Within AM05, AlIn₃P₂As₂ (Fmm2, no. 42) (remark: doubtful: it includes the strain energy of another functional's geometry) is found to have an energy of mixing from In2PAs and Al2PAs in the P-4m2 structure of 3.320 meV/atom.

Al3InP2As2 (Fmm2) was studied in PET-OMAD-S+D3(BJ) (machine-learned potential), where its energy of mixing from In2PAs and Al2PAs in the P-4m2 structure equals 1.903 meV/atom.

Within LAK, AlInPAs (I212121) (remark: doubtful: it includes the strain energy of another functional's geometry) is found to have an energy of mixing from In2PAs and Al2PAs in the P-4m2 structure of 4.479 meV/atom.